Calculated properties

formula & space group & system & theory & result \\
\hline
CoFeIn$_2$GaO$_7$ & P6$_3$mc, no. 186 & - & r2SCAN+U & bulk modulus B$_0$ 182 GPa \\
Na$_2$WTcO$_6$ & P2$_1$/c, no. 14 & - & HSE06 & computed band gap 1.12 eV \\
AgAl2O4 & Pnnm & double counting: following, bands: r2scan, kelvin: 600 & r2SCAN+DMFT at 600 K & magnetic-ion contribution to the states at the poorer edge of that gap 40 % \\
MnTiNbN$_2$ & P4/nmm, no. 129 & - & r2SCAN & calculated density 6.89 g cm⁻³; energy of cohesion 6.02 eV per atom; Fermi-level density of states 0.402 per eV per atom \\